Computed values

DFT-r2SCAN run on Ba4Cu5Ag in R3m, (0001) surface finished: specific surface energy = 0.25 J m-2
DFT-r2SCAN run on Cu1 Na1 S4 Si1 Zn1(101) in I4̄ finished: specific surface energy = 0.33 J m-2
r2SCAN+rVV10 run on Cs1 O4 Tc1(010) in Pbcn finished: specific surface energy = 0.19 J m-2
DFT-r2SCAN run on BiW2Se4Br3 in P312, (10-13) surface (remark: may be polar) finished: specific surface energy = 0.37 J m-2
DFT-r2SCAN run on Ga1 Ni1 Sn1(110) in F4̄3m, no spin finished: specific surface energy = 1.05 J m-2
DFT-r2SCAN run on Fe1 Nb2 Ni1 Si2(010) in Pmc2₁ finished: specific surface energy = 2.86 J m-2
DFT-r2SCAN run on B1 O4 Ta1(114) in I4₁/a finished: specific surface energy = 0.65 J m-2
DFT-r2SCAN run on HfTa2Fe2CuInSb2 in Imm2, (132) surface, no spin (remark: may be polar) finished: specific surface energy = 2.05 J m-2
DFT-r2SCAN run on Cd2 Mg1 O3(010) in Cmc2₁ finished: specific surface energy = 1.09 J m-2
r2SCAN+rVV10 run on tetragonal CaTiO3 in I4/mcm, (110) surface finished: specific surface energy = 1.44 J m-2
DFT-PBEsol run on βII-Li₃VO₄(010) finished: specific surface energy = 0.45 J m-2
DFT-r2SCAN run on Ga12 O30 Si1 Sn5(010) in Amm2 finished: specific surface energy = 1.17 J m-2
DFT-r2SCAN run on N3 Nb1 Sc2(110) in I4/mmm finished: specific surface energy = 1.39 J m-2
DFT-r2SCAN run on Ru15 Sb1 Ti16(210) in Fm3̄m finished: specific surface energy = 2.69 J m-2
r2SCAN+rVV10 run on F2 Mg3 N2 O2 Se6 Y6(111) in P1̄ finished: specific surface energy = 0.75 J m-2
DFT-PBEsol run on Ba4 Cu5 La2 O14 Ta1(101) in P4/mbm (remark: perhaps lowered by a distortion) finished: specific surface energy = 1.04 J m-2